First-principles data

Q: What does binary-encounter-Bethe (BEB) theory on G0W0 levels//ωB97X-D3(BJ) give for gaseous BF3(OH2) (name: aquatrifluoroboron) (remark: not checked against measurements)?
A: The total electron impact ionisation cross-section at 200 eV is 6.72 Å², the total electron impact ionisation cross-section at 500 eV is 4.44 Å² and the total electron impact ionisation cross-section at 1000 eV is 2.82 Å².